DFT results

crystal & symmetry & functional & reflectivity for light of wavelength 450 nm [%] & reflectivity for light of wavelength 550 nm [%] & reflectivity for light of wavelength 633 nm [%] & reflectivity for light of wavelength 650 nm [%] \\
\hline
rhombohedral SrYMg$_{2}$Au$_{4}$ & #166 & r2SCAN & 48 & 65 & 66 & 66 \\
tetragonal HfZrPd$_{4}$Zn$_{2}$ & #123 & r2SCAN & 36 & 34 & 36 & 39 \\
orthorhombic LaCoAl$_{4}$ & #51 & r2SCAN & 53 & 57 & 57 & 57 \\
orthorhombic Y$_{3}$Rh$_{4}$Sn$_{4}$ & #71 & r2SCAN & 38 & 46 & 51 & 52 \\
tetragonal TiTaMnFe & #99 & r2SCAN & 60 & 58 & 56 & 56 \\
monoclinic La$_{8}$PtAg$_{2}$ & #12 & r2SCAN & 61 & 68 & 68 & 68 \\
ScMnCoC2 & I-4m2 & r2SCAN & 37 & 52 & 51 & 51 \\
tetragonal Sc$_{2}$IrGa$_{5}$ & #139 & r2SCAN & 59 & 57 & 58 & 58 \\
Pt8Al2Ge & C2/m & r2SCAN & 53 & 56 & 60 & 60 \\
orthorhombic Y$_{6}$Ag$_{5}$ & #71 & r2SCAN & 36 & 47 & 54 & 55 \\
monoclinic AgZnGa & #12 & r2SCAN & 71 & 74 & 75 & 75 \\
tetragonal Ta$_{2}$Ru$_{3}$Ga & #123 & r2SCAN & 52 & 52 & 50 & 50 \\
orthorhombic ZrNiCd & #63 & r2SCAN & 53 & 58 & 60 & 59 \\
tetragonal Ti$_{2}$NbFe & #123 & r2SCAN & 53 & 56 & 60 & 61 \\
PdV2Se2S4 & C2/m & r2SCAN+rVV10 & 40 & 40 & 42 & 42 \\
DyAl3 & Pm-3m & r2SCAN & 64 & 60 & 60 & 59 \\
tetragonal Sr$_{2}$Pd$_{4}$AlSn$_{3}$ & #115 & r2SCAN & 49 & 68 & 70 & 68 \\
tetragonal Pd$_{7}$SnSb$_{2}$As$_{2}$ & #139 & r2SCAN & 64 & 68 & 69 & 69 \\
La2PtAu & Pmc21 & r2SCAN & 40 & 43 & 51 & 53 \\
orthorhombic CoP$_{2}$ & #58 & r2SCAN & 46 & 42 & 43 & 42 \\
trigonal Ba$_{2}$Au$_{6}$Ge & #164 & r2SCAN & 50 & 60 & 59 & 59 \\
monoclinic MgAg$_{4}$Ga$_{4}$ & #12 & r2SCAN & 70 & 75 & 78 & 79 \\
monoclinic Pd$_{3}$InAl & #11 & r2SCAN & 51 & 56 & 59 & 61 \\
monoclinic MgHfNb$_{2}$N$_{4}$ & #10 & r2SCAN & 35 & 58 & 69 & 70 \\
Ni2IrZn8 & Cmmm & r2SCAN & 47 & 55 & 64 & 65 \\
monoclinic Ni$_{2}$PdTe$_{2}$ & #15 & r2SCAN & 45 & 52 & 60 & 61 \\
tetragonal Cu$_{2}$SnTe$_{4}$ & #121 & r2SCAN+rVV10 & 30 & 22 & 23 & 25 \\
tetragonal Ta$_{2}$WB$_{2}$ & #127 & r2SCAN & 49 & 52 & 56 & 56 \\
hexagonal Hf$_{3}$NiPdAuAl$_{3}$ & #174 & r2SCAN & 51 & 51 & 54 & 55 \\
monoclinic Ba$_{2}$Mg$_{3}$Ag$_{2}$ & #12 & r2SCAN & 68 & 64 & 67 & 68 \\
tetragonal Na$_{2}$PdIn$_{8}$ & #123 & r2SCAN & 84 & 83 & 82 & 82 \\
rhombohedral NiIr$_{3}$ & #166 & r2SCAN & 71 & 74 & 76 & 76 \\